TaWB6 (space group R3m), (10-14) surface
functional: DFT-r2SCAN
specific surface energy: 3.3 J/m^2

orthorhombic BaPdH (space group Cmcm, no. 63), (010) slab
functional: DFT-r2SCAN
specific surface energy: 0.4 J/m^2

cubic LaScAg₂ (space group Fm3̄m, no. 225), (110) slab
functional: DFT-PBE
specific surface energy: 0.8 J/m^2

tetragonal BaRh₂B₂H (space group I4mm, no. 107), (001) slab, another cut
functional: DFT-r2SCAN
specific surface energy: 0.9 J/m^2

AcAlN2 (space group P21/c), (001) surface
functional: r2SCAN+rVV10
specific surface energy: 1.4 J/m^2

hexagonal LaNiAl (space group P6̄2m, no. 189), (213̄1) slab, no spin
functional: DFT-r2SCAN
specific surface energy: 1.2 J/m^2

cubic BaZn (space group Pm3̄m, no. 221), (111) slab
functional: DFT-PBE
specific surface energy: 0.5 J/m^2

cubic Ni₂HfGa (space group Fm3̄m, no. 225), (110) slab, no spin
functional: DFT-r2SCAN
specific surface energy: 1.8 J/m^2

cubic RbBaPt₄ (space group F4̄3m, no. 216), (110) slab
functional: r2SCAN+rVV10
specific surface energy: 1.3 J/m^2

TiAs (space group P63/mmc), (20-21) surface
functional: DFT-r2SCAN
specific surface energy: 1.2 J/m^2

KPt (space group P63/mmc), (10-10) surface
functional: DFT-PBE
specific surface energy: 0.2 J/m^2

tetragonal CsPt₂Ge₂ (space group I4/mmm, no. 139), (001) slab, another cut
functional: DFT-PBE
specific surface energy: 0.4 J/m^2

tetragonal thallium hexafluoroaluminate (space group I4/m, no. 87), (001) slab
functional: r2SCAN+rVV10
specific surface energy: 0.4 J/m^2

CsAu2Sn2 (space group P-3m1), (10-12) surface
functional: DFT-r2SCAN
specific surface energy: 0.4 J/m^2

orthorhombic LuIrSi (space group Pnma, no. 62), (001) slab
functional: DFT-r2SCAN
specific surface energy: 2.0 J/m^2

L12 Hf₃Al, (110) slab
functional: DFT-PBE
specific surface energy: 2.0 J/m^2

tetragonal LiSrSF (space group P4/nmm, no. 129), (103) slab
functional: DFT-r2SCAN
specific surface energy: 0.8 J/m^2

PrNiSb (space group P63/mmc), (0001) surface, no spin
functional: DFT-r2SCAN
specific surface energy: 1.3 J/m^2

orthorhombic ThAu (space group Cmcm, no. 63), (010) slab
functional: DFT-r2SCAN
specific surface energy: 1.0 J/m^2

tetragonal KIr₂Si₂ (space group I4/mmm, no. 139), (001) slab, another cut
functional: DFT-r2SCAN
specific surface energy: 0.6 J/m^2

tetragonal BaMg₂Pt₂ (space group I4/mmm, no. 139), (112) slab
functional: DFT-r2SCAN
specific surface energy: 0.8 J/m^2

B2 IrAl (space group Pm-3m), (211) surface
functional: DFT-r2SCAN
specific surface energy: 2.4 J/m^2

RbCaF3 (space group Pm-3m), (210) surface
functional: DFT-r2SCAN
specific surface energy: 0.6 J/m^2

monoclinic Mg₃Co₂O₆ (space group C2/m, no. 12), (110) slab, no spin
functional: DFT-r2SCAN
specific surface energy: 1.8 J/m^2

Mo5GeB2 (space group I4/mcm), (110) surface
functional: r2SCAN+rVV10
specific surface energy: 3.1 J/m^2

rhombohedral NaTi₃P₄ (space group R3̄m, no. 166), (0001) slab
functional: DFT-r2SCAN
specific surface energy: 0.7 J/m^2

tetragonal KNiGe (space group P4/nmm, no. 129), (001) slab, no spin
functional: r2SCAN+rVV10
specific surface energy: 0.1 J/m^2

tetragonal BaAg₂Ge₂ (space group I4/mmm, no. 139), (112) slab
functional: DFT-r2SCAN
specific surface energy: 0.7 J/m^2

tetragonal ThPtGe₂Si (space group I4mm, no. 107), (110) slab
functional: r2SCAN+rVV10
specific surface energy: 1.3 J/m^2

trigonal Mg₂GaB₃ (space group P3̄m1, no. 164), (0001) slab
functional: DFT-r2SCAN
specific surface energy: 1.1 J/m^2

tetragonal Rb₃W₂Mo₄As₆ (space group I4/mmm, no. 139), (001) slab, another cut
functional: DFT-r2SCAN
specific surface energy: 0.8 J/m^2

cubic lanthanum monobismuthide (space group Fm3̄m, no. 225), (100) slab
functional: DFT-PBE
specific surface energy: 0.5 J/m^2